Q: What does HSE give for holes in HoKS₂ (No. 166)?
A: The absolute Seebeck coefficient S(T = 900 K) at doping level N = 1e+18 cm⁻³ is 709 μV K⁻¹, the absolute Seebeck coefficient S(T = 900 K) at doping level N = 1e+19 cm⁻³ is 511 μV K⁻¹, the absolute Seebeck coefficient S(T = 900 K) at doping level N = 1e+20 cm⁻³ is 315 μV K⁻¹ and the absolute Seebeck coefficient S(T = 900 K) at doping level N = 1e+21 cm⁻³ is 144 μV K⁻¹.